InGaZnO₄ in the amorphous phase, O atom (bonded to 2 In, 1 Ga and 1 Zn; 3.40 Å from the defect) at an O vacancy (charge +2; the missing O was bonded to 2 Ga and 1 Zn; nearest metals Ga at 2.3 Å, Zn at 2.6 Å, Ga at 3.0 Å, Ga at 3.4 Å and Zn at 3.4 Å)
functional: r2SCAN meta-GGA
remark: such values missed their lab check; a learned potential made the glass
¹⁷O QCC (C_Q): -3.50 MHz
electric-field-gradient (EFG) asymmetry η: 0.67

Si₂H₆* dissociation to 2 SiH₃* on the Si termination of CoSi₂(111)
functional: optB88-vdW//rev-vdW-DF2
remark: the same calculation in rev-vdW-DF2 missed its lab check
transition-state energy relative to the gas-phase reactant: 0.44 eV

amorphous phase of In-Ga-Zn-O with 1:3:6 cation stoichiometry, In atom (with a share of the trapped electrons; neighbours O at 2.18, 2.25, 2.32 and 2.45 Å; nearest metal Zn at 2.91 Å; 2.85 Å from the defect) at an O vacancy holding one H (charge -1; as H on metal; the missing O was bonded to 1 In, 1 Ga and 2 Zn; nearest metals Ga at 1.9 Å, Zn at 2.0 Å, Zn at 2.3 Å, In at 2.9 Å and Zn at 3.5 Å)
functional: HSE06 ΔSCF on r2SCAN geometries
remark: not checked against measurements; a learned potential made the glass; it may ionize in a larger cell; metals trap two of the electrons, and in HSE06 such forms are almost never as stable as charge +1; without the cell's charged background, about 0.2 eV higher per unit of positive charge
core-electron binding energy shift ΔCEBE of In 3d from the In mean in the defect-free film: -1.17 eV

single N-for-O substitution in an amorphous oxide with cation composition In:Ga:Zn = 5:1:6, O site with In–O bonds of 2.03 and 2.09 Å and Zn–O bonds of 2.05 and 2.44 Å before substitution
functional: HISS
remark: a learned potential made the glass; not checked against measurements, and a related check on crystals missed; one site in one model
(+/−) defect level below the bottom of the conduction band: 0.69 eV
(+/−) defect level above the top of the valence band: 2.41 eV

amorphous In-Ga oxide (In:Ga = 1:1), In atom (bonded to 5 O at 2.09 to 2.17 Å), defect-free, quenched sample 1
functional: r2SCAN meta-GGA
remark: such values missed their lab check, which had only other elements; a learned potential made the glass
¹¹⁵In nuclear quadrupole coupling constant (C_Q): 266 MHz
electric-field-gradient (EFG) asymmetry η: 0.47

vacuum-separated HfO₂ (110) slab containing 6 cation planes and constructed from the tetragonal structure (space group P42/nmc), indexed with a = 3.6 Å, b = 3.6 Å, c = 5.2 Å, no adsorbates, symmetry imposed
functional: r2SCAN+rVV10
remark: not checked against measurements
parent-crystal ΔE vs. bulk monoclinic (P21/c): 127.8 meV per cation

freestanding Hf₀.₅Zr₀.₅O₂ membrane with (1̄11) faces and 5 cation layers, derived from the monoclinic P21/c polymorph, alternating planes of hafnium and zirconium, 2 by 1 cell, pristine surfaces
functional: r2SCAN+rVV10
remark: not checked against measurements; the k-mesh can miss a band edge
χ (bulk CBM, two-surface average): 2.94 eV

aqueous-phase [Ru(HO₂)₂(OH)(H₂O)₃], octahedral, doublet, ligand bound by 2 O, protonated at O ×2; ligand, in any protonation state: peroxide
functional: ωB97M-V/SMD//B3LYP-D4 with no outer waters
Wiberg bond index between Ru and the ligand O atom: 0.55
Wiberg index W_Ru–OH: 0.64
min. Ru–O(aqua) Wiberg bond order (WBO): 0.23
largest Ru–O(water) Wiberg bond index: 0.30

tetragonal (P42/nmc) Hf₀.₅Zr₀.₅O₂ with uncompensated O vacancies on 1.56% of the O sites, zero external stress, random alloy modelled by one Hf₁₆Zr₁₆O₆₃ SQS
functional: r2SCAN+rVV10
remark: not checked against measurements
shortest edge length of the pseudo-cubic unit cell: 5.062 Å
length of the middle pseudocubic axis: 5.062 Å
largest pseudocubic lattice parameter: 5.183 Å

a-InZnO (In:Zn = 1:1), O atom (bonded to 4 In; 3.55 Å from the defect) at interstitial H (charge +1; as a hydroxyl; nearest metals In at 2.5 Å, In at 2.6 Å, In at 2.9 Å, In at 3.2 Å and Zn at 3.2 Å)
functional: HSE06 on r2SCAN geometries
remark: such values missed their lab check; a learned potential made the glass; includes a lasting rearrangement of the glass; the sign means little, as η is near 1
¹⁷O QCC (C_Q): 2.76 MHz

a-InGaO (In:Ga = 1:5), H atom (neighbours Ga at 1.56 Å (which has 4 O), Ga at 2.03 Å (5 O); nearest O at 2.32 and 2.45 Å) at interstitial H (charge -1; as H on metal; nearest metals Ga at 1.6 Å, Ga at 2.0 Å, Ga at 2.4 Å, In at 3.1 Å and Ga at 3.2 Å)
functional: LAK on r2SCAN geometries
remark: such values missed their lab check, which had only other elements; a learned potential made the glass; usually not the lowest form at this charge
nuclear quadrupole coupling constant C_Q of ²H: 0.071 MHz
electric-field-gradient (EFG) asymmetry η: 0.51

dissociation of adsorbed Al(CH₃O)I₂ into Al(CH₃O)I* and I* on Al-terminated Al₃Ta(110)
functional: optB88-vdW//rev-vdW-DF2
remark: the same calculation in rev-vdW-DF2 missed its lab check; the top lies below the separated reactants or products
ETS − EIS, with the adsorbed reactant as initial state: 0.44 eV
transition-state energy relative to the gas-phase reactant: -2.64 eV